First-principles data

compound  case  theory  remark  vertical (+2 → +1) level relative to the valence band maximum of 4H-SiC [eV]  lattice relaxation energy following the vertical +2 → +1 transition [eV]  mass-weighted structural difference between the equilibrium geometries in charge states +2 and +1 [amu^½ Å]
interstitial O near the SiO2 interfaces with the +c and −c polar faces of 4H-SiC (interface model 3)  interface 1, SiO2 against the Si face ((0001)) of 4H-SiC, 5.6 Å into the 4H-SiC, bonded to 1 C and 2 Si when charged +2, to 4 Si when charged -2  HSE06  one site in one model; one charge is only metastable; its depth differs with its charge; this method missed its lab check  0.22  0.47  0.9